DFT results

When Y₂HfNbSi₂ [P4̄m2] is calculated with r2SCAN+D3(BJ)-ATM, the near-Fermi-level density of states (DOS, window half-width ≈ 0.2 eV) is 0.722 states/eV per atom.
We ran DFT-LDA on TiPt2S2Se4 [P3m1] (at 4 GPa) and found that its near-Fermi-level density of states (DOS, window half-width ≈ 0.2 eV) is 0.289 states/eV per atom.
When ordered Sn₀.₅Ge₁.₅C [P3m1] is calculated with DFT-LDA, the near-Fermi-level density of states (DOS, window half-width ≈ 0.2 eV) is 0.125 states/eV per atom.
We ran BEEF-vdW on CoCuAl [I4mm] (-3.6% uniaxial strain along [110]) and found that its near-Fermi-level density of states (DOS, window half-width ≈ 0.2 eV) is 0.546 states/eV per atom, its ⟨vF⟩ is 3.647 10⁵ m/s, its isotropically averaged Drude plasma energy is 4.463 eV, its orientation-averaged ρλ product is 11.35 10⁻¹⁶ Ω m², its strain-induced change in total energy is 8.684 meV per atom and its stress along the uniaxial loading direction (positive for tension) is -6.065 GPa.
We ran LAK on Y₂ZnIn [P4/mmm] (-2.4% [001] uniaxial strain) and found that its near-Fermi-level density of states (DOS, window half-width ≈ 0.2 eV) is 0.605 states/eV per atom, its ⟨vF⟩ is 3.954 10⁵ m/s, its strain-induced change in total energy is 2.628 meV per atom and its stress along the uniaxial loading direction (positive for tension) is -1.201 GPa.
We ran r2SCAN meta-GGA on NbRh₅ [Cmmm] (-1.2% biaxial strain parallel to (001)) and found that its near-Fermi-level density of states (DOS, window half-width ≈ 0.2 eV) is 0.746 states/eV per atom, its strain-induced change in total energy is 5.791 meV per atom and its mean in-plane stress (negative in compression) is -5.589 GPa.
When Mg₂NbPd₃ [P4/mmm] is calculated with r2SCAN+rVV10, the near-Fermi-level density of states (DOS, window half-width ≈ 0.2 eV) is 0.384 states/eV per atom.
We ran HSE12s on cobalt monoboride [P6₃/mmc] (at the lattice parameters of IrB) and found that its near-Fermi-level density of states (DOS, window half-width ≈ 0.2 eV) is 0.519 states/eV per atom, its spin polarization near the Fermi level is -42.78 % and its maximum site-projected spin moment is 2.184 Bohr magnetons.
When GaAl₃N₃As [P3m1] (-1.6% biaxial strain parallel to (0001)) is calculated with DFT (PBEsol), the near-Fermi-level density of states (DOS, window half-width ≈ 0.2 eV) is 0.207 states/eV per atom and the mean in-plane stress (negative in compression) is -3.165 GPa.
When TaNb₂TiN₄ [P3m1] (at the lattice parameters of TaNb₂VN₄) is calculated with r2SCAN meta-GGA, the near-Fermi-level density of states (DOS, window half-width ≈ 0.2 eV) is 0.312 states/eV per atom.
When Mo3Ru2Cu3 [P-4m2] is calculated with DFT (PBEsol), the near-Fermi-level density of states (DOS, window half-width ≈ 0.2 eV) is 0.836 states/eV per atom, the GH is 65.88 GPa, the VRH Young's modulus is 181.7 GPa, the elastic stiffness constant C11 is 273.7 GPa, the elastic stiffness constant C12 is 233.2 GPa and the elastic stiffness constant C13 is 228.3 GPa.
When IrCu4Al5 [P4/m] is calculated with r2SCAN meta-GGA, the near-Fermi-level density of states (DOS, window half-width ≈ 0.2 eV) is 0.233 states/eV per atom.
When HfTiO [P3m1] is calculated with DFT (PBEsol), the near-Fermi-level density of states (DOS, window half-width ≈ 0.2 eV) is 0.319 states/eV per atom and the ⟨vF⟩ is 4.577 10⁵ m/s.
When MnPd₃ [Pm3̄m] (at the lattice parameters of MnNi₃) is calculated with r2SCAN meta-GGA, the near-Fermi-level density of states (DOS, window half-width ≈ 0.2 eV) is 0.744 states/eV per atom, the ⟨vF⟩ is 4.024 10⁵ m/s, the spin polarization near the Fermi level is 5.08 % and the maximum site-projected spin moment is 3.774 Bohr magnetons. As measured, unstrained MnPd3 (long-period Cu3Au-type superlattice, I4/mmm) has an ordered moment of 4.1 μB (powder, for Mn, neutron diffraction).
When NiCo2Si2 [P3m1] is calculated with DFT-LDA, the near-Fermi-level density of states (DOS, window half-width ≈ 0.2 eV) is 0.726 states/eV per atom.
When CoGe2 [C2/m] is calculated with r2SCAN meta-GGA, the near-Fermi-level density of states (DOS, window half-width ≈ 0.2 eV) is 0.459 states/eV per atom, the isotropically averaged Drude plasma energy is 3.803 eV, the orientation-averaged ρλ product is 14.85 10⁻¹⁶ Ω m² and the energy per atom referenced to the I4/mcm structure is -15.55 meV per atom.
When Sr₅Mg [P4/mmm] (at the lattice parameters of Ca₅Mg) is calculated with HSE06 hybrid DFT, the near-Fermi-level density of states (DOS, window half-width ≈ 0.2 eV) is 0.844 states/eV per atom.
When YZrTi₂P₂ [I4mm] (at the lattice parameters of ScZrTi₂P₂) is calculated with HSE06 hybrid DFT, the near-Fermi-level density of states (DOS, window half-width ≈ 0.2 eV) is 0.524 states/eV per atom.
When Be₅Zr [P6/mmm] is calculated with r2SCAN meta-GGA, the near-Fermi-level density of states (DOS, window half-width ≈ 0.2 eV) is 0.262 states/eV per atom, the GH is 116.1 GPa, the VRH Young's modulus is 268.0 GPa, the elastic stiffness constant C11 is 249.2 GPa, the elastic stiffness constant C12 is 89.42 GPa and the elastic stiffness constant C13 is 51.73 GPa.
We ran r2SCAN+D3(BJ) on ordered HgBr₀.₅I₀.₅ [P4₂cm] and found that its near-Fermi-level density of states (DOS, window half-width ≈ 0.2 eV) is 0.946 states/eV per atom.
We ran SG4 on Zr₂GaS₄ [P2/m] and found that its near-Fermi-level density of states (DOS, window half-width ≈ 0.2 eV) is 0.310 states/eV per atom.
We ran r2SCAN+rVV10+SOC on Ti2S2SeTe [P3m1] and found that its near-Fermi-level density of states (DOS, window half-width ≈ 0.2 eV) is 0.378 states/eV per atom.
When MgRhCu2 [P4/mmm] is calculated with HISS, the near-Fermi-level density of states (DOS, window half-width ≈ 0.2 eV) is 0.283 states/eV per atom and the ⟨vF⟩ is 7.114 10⁵ m/s.
We ran LDA (VWN) on Nb5Ge [Cmmm] and found that its near-Fermi-level density of states (DOS, window half-width ≈ 0.2 eV) is 0.860 states/eV per atom.